DFT results

TaPd in Pmma | r²SCAN | energy of formation: -0.2 eV/atom
MgZrRuAu in P4mm | DFT-LDA | energy of formation: -0.5 eV/atom
tetragonal Mg2PbGeBi4 in I-4 | DFT-LDA (remark: doubtful: it includes the strain energy of another functional's geometry) | energy of formation: 0.1 eV/atom
trigonal TiHfSi2C4 in P3m1 | r²SCAN+D3(BJ) | energy of formation: -0.2 eV/atom
trigonal InLiCs2F6 in P-3m1 | PET-MAD-S 1.6 (machine-learned potential) | energy of formation: -3.0 eV/atom
Zr6ZnP2 in P-62m | rMS-RPBEl (remark: doubtful: it includes the strain energy of another functional's geometry) | energy of formation: -0.8 eV/atom
trigonal RaAs2O6 in P-31m | r²SCAN+D3(BJ) | energy of formation: -1.9 eV/atom
LaYGa2In2 in P-3m1 | DFT-LDA (remark: doubtful: it includes the strain energy of another functional's geometry) | energy of formation: -0.6 eV/atom
orthorhombic Ga3InSb2As2 in Amm2 | SevenNet-0 (machine-learned potential) | energy of formation: -0.2 eV/atom
Rb2Mg3GeP4 in C222 | GGA-PBEsol | energy of formation: -0.5 eV/atom
Y3GeS2 in P-3m1 | r²SCAN | energy of formation: -1.9 eV/atom
Ag2PtF6 in R-3 | GGA-PBEsol | energy of formation: -1.2 eV/atom
tetragonal HfGeN2O in I4mm | WC | energy of formation: -1.3 eV/atom
tetragonal NiCuYP2 in I-4m2 | BLYP | energy of formation: -0.7 eV/atom
BaCuIn5 in P4/mmm | HSE | energy of formation: -0.2 eV/atom
monoclinic NiCo2Ge3 in C2/m | r²SCAN (remark: doubtful: it relaxed to a cell whose proportions differ from the given one's by over 8%) | energy of formation: 0.1 eV/atom
Cu2In3 in P-3m1 | BEEF-vdW | energy of formation: 0.1 eV/atom
monoclinic AlCu2Ir in P2/m | GGA-PBEsol | energy of formation: -0.3 eV/atom
orthorhombic Hf2CN in Pmma | rev-vdW-DF2 | energy of formation: -1.4 eV/atom
monoclinic SnBaK4Se2Te2 in Pm | PET-OMat-S+D3(BJ) (machine-learned potential) | energy of formation: -1.0 eV/atom
Ba4CaBi2O2 in P4/mmm | r²SCAN | energy of formation: -1.9 eV/atom
tetragonal Pt6MoZn in P4/mmm | PET-OMAD-S (machine-learned potential) | energy of formation: -0.3 eV/atom
trigonal Al2Pt2YMg in P-3m1 | rev-vdW-DF2 (remark: doubtful: it includes the strain energy of another functional's geometry) | energy of formation: -1.0 eV/atom
Mg2Hf3Cu in P4/mmm | HSE (remark: doubtful: it includes the strain energy of another functional's geometry) | energy of formation: 0.2 eV/atom